1. monoclinic CsTiP2O7 (No. 14): r²SCAN+U electric field gradient V_zz at Cs -7.99 ×10²¹ V/m², Cs quadrupolar asymmetry parameter η_Q 0.80, absolute value of the nuclear quadrupole coupling constant of cesium 0.663 MHz, frequency of the uppermost Cs NQR line 0.132 MHz, electric field gradient V_zz at Ti 6.61 ×10²¹ V/m², Ti quadrupolar asymmetry parameter η_Q 0.11
2. trigonal Ba3Pt2ScO9 (No. 164): r²SCAN electric field gradient V_zz at Sc 0.16 ×10²¹ V/m², Sc quadrupolar asymmetry parameter η_Q 0.00, absolute value of the nuclear quadrupole coupling constant of scandium 0.832 MHz, frequency of the uppermost Sc NQR line 0.178 MHz
3. orthorhombic LiCaBi (No. 62): r²SCAN+rVV10 electric field gradient V_zz at Li 0.023 ×10²¹ V/m², Li quadrupolar asymmetry parameter η_Q 0.41, absolute value of the nuclear quadrupole coupling constant of lithium 0.023 MHz, frequency of the uppermost Li NQR line 0.012 MHz, electric field gradient V_zz at Ca 0.91 ×10²¹ V/m², Ca quadrupolar asymmetry parameter η_Q 0.35
4. orthorhombic ordered Ta0.5Nb0.5B2 (No. 71): r²SCAN electric field gradient V_zz at Ta 9.99 ×10²¹ V/m², Ta quadrupolar asymmetry parameter η_Q 0.02, absolute value of the nuclear quadrupole coupling constant of tantalum 766 MHz, frequency of the uppermost Ta NQR line 164 MHz, electric field gradient V_zz at Nb 4.45 ×10²¹ V/m², Nb quadrupolar asymmetry parameter η_Q 0.04
5. monoclinic Zr3Mn8Si (No. 8): r²SCAN electric field gradient V_zz at Si -2.16 ×10²¹ V/m², Si quadrupolar asymmetry parameter η_Q 0.80
6. orthorhombic SrNi5Zn7 (No. 44): r²SCAN electric field gradient V_zz at Sr 3.08 ×10²¹ V/m², Sr quadrupolar asymmetry parameter η_Q 0.15, absolute value of the nuclear quadrupole coupling constant of strontium 22.7 MHz, frequency of the uppermost Sr NQR line 3.77 MHz
7. BaCaTe2 (P63/mmc): r²SCAN+rVV10 electric field gradient V_zz at Ba -6.79 ×10²¹ V/m², Ba quadrupolar asymmetry parameter η_Q 0.00, absolute value of the nuclear quadrupole coupling constant of barium 38.7 MHz, frequency of the uppermost Ba NQR line 19.4 MHz, electric field gradient V_zz at Ca 0.26 ×10²¹ V/m², Ca quadrupolar asymmetry parameter η_Q 0.00
8. Ag3GeF6 (Pnnm): r²SCAN electric field gradient V_zz at Ge -3.22 ×10²¹ V/m², Ge quadrupolar asymmetry parameter η_Q 0.14, absolute value of the nuclear quadrupole coupling constant of germanium 15.2 MHz, frequency of the uppermost Ge NQR line 2.54 MHz
9. CuCr4O12 (C2): r²SCAN+U electric field gradient V_zz at Cu -13.2 ×10²¹ V/m², Cu quadrupolar asymmetry parameter η_Q 0.04, absolute value of the nuclear quadrupole coupling constant of copper 70.4 MHz, frequency of the uppermost Cu NQR line 35.2 MHz
10. monoclinic FrLiCO3 (No. 14): r²SCAN electric field gradient V_zz at Fr 13.7 ×10²¹ V/m², Fr quadrupolar asymmetry parameter η_Q 0.78, electric field gradient V_zz at Li -0.061 ×10²¹ V/m², Li quadrupolar asymmetry parameter η_Q 0.81, absolute value of the nuclear quadrupole coupling constant of lithium 0.059 MHz, frequency of the uppermost Li NQR line 0.032 MHz
11. tetragonal NiZnGa4 (No. 124): r²SCAN electric field gradient V_zz at Ni -3.09 ×10²¹ V/m², Ni quadrupolar asymmetry parameter η_Q 0.00, absolute value of the nuclear quadrupole coupling constant of nickel 12.1 MHz, frequency of the uppermost Ni NQR line 6.05 MHz, electric field gradient V_zz at Zn -1.50 ×10²¹ V/m², Zn quadrupolar asymmetry parameter η_Q 0.00
12. monoclinic Cs4KReO6 (No. 12): r²SCAN electric field gradient V_zz at K -6.95 ×10²¹ V/m², K quadrupolar asymmetry parameter η_Q 0.72, absolute value of the nuclear quadrupole coupling constant of potassium 10.1 MHz, frequency of the uppermost K NQR line 5.49 MHz, electric field gradient V_zz at Re 2.80 ×10²¹ V/m², Re quadrupolar asymmetry parameter η_Q 0.26
13. trigonal Li3GdAs2 (No. 164): r²SCAN electric field gradient V_zz at Gd -2.01 ×10²¹ V/m², Gd quadrupolar asymmetry parameter η_Q 0.00, absolute value of the nuclear quadrupole coupling constant of gadolinium 61.8 MHz, frequency of the uppermost Gd NQR line 30.9 MHz, electric field gradient V_zz at As 0.95 ×10²¹ V/m², As quadrupolar asymmetry parameter η_Q 0.00
14. hexagonal Ca3RhIn3Sn2 (No. 189): r²SCAN electric field gradient V_zz at In -9.35 ×10²¹ V/m², In quadrupolar asymmetry parameter η_Q 0.19, absolute value of the nuclear quadrupole coupling constant of indium 175 MHz, frequency of the uppermost In NQR line 29.0 MHz, electric field gradient V_zz at Sn -22.0 ×10²¹ V/m², Sn quadrupolar asymmetry parameter η_Q 0.00
15. monoclinic NiTiSnSe3 (No. 11): r²SCAN+rVV10 electric field gradient V_zz at Ni 1.89 ×10²¹ V/m², Ni quadrupolar asymmetry parameter η_Q 0.14, absolute value of the nuclear quadrupole coupling constant of nickel 7.42 MHz, frequency of the uppermost Ni NQR line 3.72 MHz, electric field gradient V_zz at Ti -2.02 ×10²¹ V/m², Ti quadrupolar asymmetry parameter η_Q 0.30
16. Ni3O2(BO3) (P2/m): r²SCAN+U electric field gradient V_zz at B 2.76 ×10²¹ V/m², B quadrupolar asymmetry parameter η_Q 0.03, absolute value of the nuclear quadrupole coupling constant of boron 2.71 MHz, frequency of the uppermost B NQR line 1.36 MHz
17. monoclinic CsAgTe3 (No. 15): r²SCAN+rVV10 electric field gradient V_zz at Cs 2.88 ×10²¹ V/m², Cs quadrupolar asymmetry parameter η_Q 0.30, absolute value of the nuclear quadrupole coupling constant of cesium 0.239 MHz, frequency of the uppermost Cs NQR line 0.051 MHz, electric field gradient V_zz at Ag -15.6 ×10²¹ V/m², Ag quadrupolar asymmetry parameter η_Q 0.07
18. orthorhombic Fr2Cu2HfSe4 (No. 21): r²SCAN+rVV10 electric field gradient V_zz at Fr -14.9 ×10²¹ V/m², Fr quadrupolar asymmetry parameter η_Q 0.02, electric field gradient V_zz at Hf 9.90 ×10²¹ V/m², Hf quadrupolar asymmetry parameter η_Q 0.05, absolute value of the nuclear quadrupole coupling constant of hafnium 807 MHz, frequency of the uppermost Hf NQR line 173 MHz
19. tetragonal SrRh4Sb2 (No. 136): r²SCAN electric field gradient V_zz at Sb 5.27 ×10²¹ V/m², Sb quadrupolar asymmetry parameter η_Q 0.67, absolute value of the nuclear quadrupole coupling constant of antimony 69.2 MHz, frequency of the uppermost Sb NQR line 19.4 MHz
20. Ru2AlGe (P4/mmm): r²SCAN electric field gradient V_zz at Ru -3.11 ×10²¹ V/m², Ru quadrupolar asymmetry parameter η_Q 0.12, absolute value of the nuclear quadrupole coupling constant of ruthenium 34.5 MHz, frequency of the uppermost Ru NQR line 10.3 MHz, electric field gradient V_zz at Al -0.97 ×10²¹ V/m², Al quadrupolar asymmetry parameter η_Q 0.00
21. NaCa5O6 (C2/m): r²SCAN electric field gradient V_zz at Na 0.08 ×10²¹ V/m², Na quadrupolar asymmetry parameter η_Q 0.38, absolute value of the nuclear quadrupole coupling constant of sodium 0.211 MHz, frequency of the uppermost Na NQR line 0.108 MHz
22. triclinic C16H24N2NiO14S2 (No. 2): r²SCAN+rVV10 electric field gradient V_zz at N -2.55 ×10²¹ V/m², N quadrupolar asymmetry parameter η_Q 0.47, absolute value of the nuclear quadrupole coupling constant of nitrogen 1.26 MHz, frequency of the uppermost N NQR line 1.09 MHz, electric field gradient V_zz at Ni 2.40 ×10²¹ V/m², Ni quadrupolar asymmetry parameter η_Q 0.48
23. monoclinic Sc8ZnGa2 (No. 12): r²SCAN electric field gradient V_zz at Zn 1.23 ×10²¹ V/m², Zn quadrupolar asymmetry parameter η_Q 0.90, absolute value of the nuclear quadrupole coupling constant of zinc 3.62 MHz, frequency of the uppermost Zn NQR line 0.973 MHz, electric field gradient V_zz at Ga 3.20 ×10²¹ V/m², Ga quadrupolar asymmetry parameter η_Q 0.89
24. orthorhombic rhodium vanadate (No. 65): r²SCAN electric field gradient V_zz at Rh -7.87 ×10²¹ V/m², Rh quadrupolar asymmetry parameter η_Q 0.65, electric field gradient V_zz at V -4.24 ×10²¹ V/m², V quadrupolar asymmetry parameter η_Q 0.25, absolute value of the nuclear quadrupole coupling constant of vanadium 5.33 MHz, frequency of the uppermost V NQR line 1.14 MHz
25. BaAg2GeS4 (I-42m): r²SCAN electric field gradient V_zz at Ag 11.4 ×10²¹ V/m², Ag quadrupolar asymmetry parameter η_Q 0.00, electric field gradient V_zz at Ba -1.84 ×10²¹ V/m², Ba quadrupolar asymmetry parameter η_Q 0.00, absolute value of the nuclear quadrupole coupling constant of barium 10.5 MHz, frequency of the uppermost Ba NQR line 5.25 MHz
26. tetragonal Y5NiRu4 (No. 123): r²SCAN electric field gradient V_zz at Ni -1.16 ×10²¹ V/m², Ni quadrupolar asymmetry parameter η_Q 0.00, absolute value of the nuclear quadrupole coupling constant of nickel 4.56 MHz, frequency of the uppermost Ni NQR line 2.28 MHz
27. monoclinic BaCo2Cl6 (No. 15): r²SCAN+U+rVV10 electric field gradient V_zz at Ba -7.55 ×10²¹ V/m², Ba quadrupolar asymmetry parameter η_Q 0.73, absolute value of the nuclear quadrupole coupling constant of barium 43.1 MHz, frequency of the uppermost Ba NQR line 23.4 MHz, electric field gradient V_zz at Co 4.09 ×10²¹ V/m², Co quadrupolar asymmetry parameter η_Q 0.41
28. monoclinic MnIrTe4 (No. 10): r²SCAN+rVV10 electric field gradient V_zz at Mn 2.04 ×10²¹ V/m², Mn quadrupolar asymmetry parameter η_Q 0.31, absolute value of the nuclear quadrupole coupling constant of manganese 16.3 MHz, frequency of the uppermost Mn NQR line 4.80 MHz
29. tetragonal Sc2TiZnC (No. 123): r²SCAN electric field gradient V_zz at C -0.86 ×10²¹ V/m², C quadrupolar asymmetry parameter η_Q 0.00
30. orthorhombic Ba3Ge2Si (No. 62): r²SCAN electric field gradient V_zz at Si -3.91 ×10²¹ V/m², Si quadrupolar asymmetry parameter η_Q 0.58
31. hexagonal Ti2Fe3Sn (No. 194): r²SCAN electric field gradient V_zz at Sn -7.42 ×10²¹ V/m², Sn quadrupolar asymmetry parameter η_Q 0.00
32. tetragonal LiFe(HPO3)2 (No. 122): r²SCAN+U electric field gradient V_zz at Li 0.172 ×10²¹ V/m², Li quadrupolar asymmetry parameter η_Q 0.14, absolute value of the nuclear quadrupole coupling constant of lithium 0.167 MHz, frequency of the uppermost Li NQR line 0.084 MHz, electric field gradient V_zz at Fe -3.18 ×10²¹ V/m², Fe quadrupolar asymmetry parameter η_Q 0.00